Calculated properties

Q: What does DFT (PBEsol) give for CoPt2Fe (R-3m)?
A: The Drude plasma energy (mean over directions) is 6.425 eV, the Drude plasma energy (in the basal plane) is 7.222 eV, the Drude plasma energy (along c) is 4.418 eV, the resistivity times mean free path, ρλ (mean over directions) is 7.166 10⁻¹⁶ Ω m², the resistivity times mean free path, ρλ (in the basal plane) is 5.693 10⁻¹⁶ Ω m² and the resistivity times mean free path, ρλ (along c) is 14.85 10⁻¹⁶ Ω m².

Q: What does DFT (PBE) give for L12 LuAl3 (lattice fixed to that of LuGa3)?
A: The Drude plasma energy (mean over directions) is 6.046 eV, the resistivity times mean free path, ρλ (mean over directions) is 12.27 10⁻¹⁶ Ω m², the Poisson's ratio (Hill average) is 0.182, the longitudinal speed of sound in a polycrystal is 5.181 km/s, the transverse speed of sound in a polycrystal is 3.231 km/s and the elastic Debye temperature is 398.8 K.

Q: What does DFT (PBEsol) give for Ta2ZrC3 (I4/mmm) (on the lattice of Hf2ZrC3) (remark: doubtful)?
A: The Drude plasma energy (mean over directions) is 6.346 eV and the Drude plasma energy (along c) is 6.530 eV.

Task: estimate the DFT (PBEsol) result for YPb3 (Pm-3m) (lattice fixed to that of CaPb3) (remark: doubtful).
Answer: Drude plasma energy (mean over directions) 6.647 eV